formula  system  method  remark  core-level As 3d5/2 binding-energy shift (relative to the substrate's own line) [eV]
bare (110) face of GaAs  As atom (bonded to 3 H, and to Ga of the surface) of intact adsorbed AsH3, adsorbed at a surface density of 0.74 × 10¹⁴ per cm²  HSE06 ΔSCF on r2SCAN+rVV10 geometries  its lab check passed, but had no case like this  2.43